Formula & System & Method & Remark & ⁷¹Ga NMR quadrupolar coupling parameter C_Q [MHz] \\
\hline
amorphous InGaZnO4 (a-InGaZnO4) & Ga atom (bonded to 4 O; 3.81 Å from the defect) at an O vacancy holding two H (charge 0; as two H on metals; the missing O was bonded to 1 Ga and 2 Zn; nearest metals Zn at 1.5 Å, Zn at 2.7 Å, Zn at 2.8 Å, Zn at 3.5 Å and Ga at 3.5 Å) & HSE06 on r2SCAN geometries & such values missed their lab check; a learned potential made the glass; the structure isn't a minimum in HSE06; includes a lasting rearrangement of the glass & 14.8 \\